| Formula | Symmetry | Functional | Result |
|---|---|---|---|
| Ca6In5 | Immm | DFT (r2SCAN) | worst-axis resistivity scaling figure of merit ρ0 × λ 28.9 ×10⁻¹⁶ Ω m² |
| Ag2KPSe4 | #121 | r²SCAN+rVV10 | energy separation ΔE to the next valence band 1.00 eV |
| VAgCaO4 | #62 | DFT (r2SCAN) | electric field gradient Vzz at V 0.38 ×10²¹ V/m²; quadrupole asymmetry parameter for vanadium 0.51; V quadrupolar coupling constant CQ (absolute value) 0.484 MHz; position of the highest-frequency peak in the vanadium NQR spectrum 0.101 MHz |
| ZnHf4N2 | #63 | DFT (r2SCAN) | bulk modulus B0 192 GPa |
| Cu3SbP4O16 | #6 | r²SCAN shifted to the HSE06 gap | calculated optical absorption onset relative to Eg 0.02 eV; energy at which direct absorption first reaches 10 per micrometre 1.39 eV; α at 589 nm (direct transitions only) 16 per μm; ideal solar cell efficiency for a 0.5 μm thick absorber with direct absorption only 33.0 % |
| W2As3 | #12 | DFT (r2SCAN) | volume-normalized absorption cross section of a small nanosphere in water (400–700 nm) 9.7 μm²/μm³; volume-normalized absorption cross section of a small nanosphere in water (700–1350 nm) 4.8 μm²/μm³ |
| Mo4UCaO16 | #13 | DFT (r2SCAN) | energy separation ΔE to the next valence band 0.00 eV |
| Li3Mn3CrO8 | C2/m | r²SCAN+U | average net Bader charge per Li atom 0.91 e; average net Bader charge per Mn atom 1.85 e; average net Bader charge per Cr atom 1.80 e; average net Bader charge per O atom -1.26 e |